First-principles data

hybrid DFT (HSE06) run on Zr2O in P-3m1 finished: cell volume per atom = 15.9 Å3/atom
HSE03 run on cubic Ir1 P1 S1 in P2₁3, no. 198 finished: cell volume per atom = 15.0 Å3/atom
PET-MAD-S 1.6+D3(BJ) (machine-learned potential) run on hexagonal C3 Sn2 Ti1 in P6₃mc, no. 186 finished: cell volume per atom = 14.9 Å3/atom
TM run on orthorhombic Hf3 O8 Sn1 in Immm, no. 71 finished: cell volume per atom = 12.5 Å3/atom
AM05 run on rhombohedral Mo2 V3 in R-3m, no. 166, external pressure of 6 GPa finished: cell volume per atom = 13.5 Å3/atom
DFT-PBEsol run on triclinic Ag1 Cd1 O3 S1 V1 in P1, no. 1 finished: cell volume per atom = 17.3 Å3/atom
DFT (r2SCAN) run on tetragonal ordered SrIrSn₀.₅Si₀.₅ in P4mm, no. 99 finished: cell volume per atom = 24.0 Å3/atom
PET-OMAD-S (machine-learned potential) run on Mg3Pd2Cu in P4/mmm finished: cell volume per atom = 15.4 Å3/atom